formula & method & work of separation [J/m²] & shortest distance across [Å] & interface dipole [eV] \\
\hline
cubic ZnSe(111)A/InSe(0001) [P-6m2] junction & r²SCAN+rVV10 & 0.36 & 2.93 & 0.49 \\
chalcopyrite ZnSnSb2(110)/chalcopyrite CuInTe2(110) junction & r²SCAN+rVV10 & 1.11 & 2.52 & 0.01 \\